DFT (r2SCAN) gives Nb5S2 in I4/mmm a width of the photon-energy range with indefinite permittivity of 0.00 eV, a CIE 1976 a,b chroma of 5, a CIE 1976 lightness (L*) of 80, a CIELAB a* of 0.00, a yellowness (b*) of 5 and a lowest plasma energy ħω_p over all polarisations of 2.91 eV.

Ziman's formula (on r2SCAN's electron-phonon coupling, with PBEsol's spin-orbit correction) gives PtBaGe in P213 a phonon-limited (1/ρ)(dρ/dT) at T = 300 K of 0.351 % per K.

DFT (r2SCAN) gives TcSb2 in Pnnm a formation energy per atom of -0.06 eV/atom.

DFT (r2SCAN) gives Mo2Zr2C3 in R-3m a crystal density of 7.64 g cm⁻³, an energy above the convex hull of competing phases of 72 meV/atom, a cohesive energy of 7.05 eV/atom and a DOS at E_F of 0.44 per eV per atom.

DFT (r2SCAN) predicts that tetragonal strontium tungsten oxide has a calculated minimum direct band gap of 4.97 eV.

the bands' velocities (r2SCAN, with PBEsol's spin-orbit correction) gives Zr2ScTe4 in C2/m a bare plasma frequency from the r2SCAN functional, after any correction for spin-orbit effects of 2.25 eV.

r2SCAN+rVV10 predicts that the (001) facet of OsSrSi in P4/nmm has a surface formation energy of 0.36 J/m².

DFT (r2SCAN) predicts that Bi2Ca2Sr2O in I4/mmm has a shear modulus μ of 32 GPa and an elastic modulus (E) of 78 GPa.

derived from Eliashberg theory (on r2SCAN's linear response, with PBEsol's spin-orbit correction) predicts that indium antimony telluride in Immm has a thermodynamic critical field H_c at 0 K of 2 mT.

r2SCAN+rVV10 predicts that the (102) facet of Bi3CsSe5 in Pnma has a surface formation energy of 0.40 J/m².

DFT (r2SCAN) predicts that stannite Cu2CdSiTe4 in I-42m has a calculated minimum direct band gap of 0.74 eV.

r2SCAN+rVV10 gives the (001) surface of Sn5SbTe4 in I4/mmm a surface formation energy of 0.32 J/m².